First-principles data

[r2SCAN] FeNiAu2 (space group P4mm): average partial charge on iron by Bader partitioning = 0.65 e, average partial charge on nickel by Bader partitioning = -0.05 e, average partial charge on gold by Bader partitioning = -0.30 e
[r2SCAN] Dy2CdGe2 (space group P4/mbm): average partial charge on dysprosium by Bader partitioning = 1.48 e, average partial charge on cadmium by Bader partitioning = -0.38 e, average partial charge on germanium by Bader partitioning = -1.29 e
[r²SCAN+rVV10] KLi₂CeSb₂ (space group P3̄m1, trigonal): average partial charge on potassium by Bader partitioning = 0.74 e, average partial charge on lithium by Bader partitioning = 0.85 e, average partial charge on cerium by Bader partitioning = 1.54 e, average partial charge on antimony by Bader partitioning = -2.00 e
[r2SCAN] Pd₂As (space group Amm2, orthorhombic): average partial charge on palladium by Bader partitioning = -0.07 e, average partial charge on arsenic by Bader partitioning = 0.14 e
[r²SCAN+rVV10] K₄H₃Cl (space group Cmmm, orthorhombic): average partial charge on potassium by Bader partitioning = 0.80 e, average partial charge on hydrogen by Bader partitioning = -0.78 e, average partial charge on chlorine by Bader partitioning = -0.85 e
[r2SCAN] CaZrPt2As2 (space group P63/mmc): average partial charge on calcium by Bader partitioning = 1.45 e, average partial charge on zirconium by Bader partitioning = 1.91 e, average partial charge on platinum by Bader partitioning = -1.12 e, average partial charge on arsenic by Bader partitioning = -0.55 e
[r2SCAN] Sr₃Ir₃Zn (space group Cmcm, orthorhombic): average partial charge on strontium by Bader partitioning = 1.31 e, average partial charge on iridium by Bader partitioning = -1.33 e, average partial charge on zinc by Bader partitioning = 0.06 e
[r2SCAN] La₃Pd₄Zn₄ (space group Immm, orthorhombic): average partial charge on lanthanum by Bader partitioning = 1.49 e, average partial charge on palladium by Bader partitioning = -1.09 e, average partial charge on zinc by Bader partitioning = -0.03 e
[r2SCAN] Ta3Ru2Rh (space group P4/mmm): average partial charge on tantalum by Bader partitioning = 1.17 e, average partial charge on ruthenium by Bader partitioning = -1.19 e, average partial charge on rhodium by Bader partitioning = -1.13 e
[r2SCAN] DyFe₄Ge₂ (space group P4₂/mnm, tetragonal): average partial charge on dysprosium by Bader partitioning = 1.53 e, average partial charge on iron by Bader partitioning = 0.07 e, average partial charge on germanium by Bader partitioning = -0.90 e
[r²SCAN+rVV10] MoO₂(HPO₄)·H₂O (space group P2₁/m, monoclinic): average partial charge on molybdenum by Bader partitioning = 2.87 e, average partial charge on hydrogen by Bader partitioning = 0.66 e, average partial charge on phosphorus by Bader partitioning = 3.91 e, average partial charge on oxygen by Bader partitioning = -1.25 e
[r2SCAN] Al₂B₁₂H₁₂ (space group Fm3̄, cubic): average partial charge on aluminum by Bader partitioning = 0.87 e, average partial charge on boron by Bader partitioning = 0.50 e, average partial charge on hydrogen by Bader partitioning = -0.64 e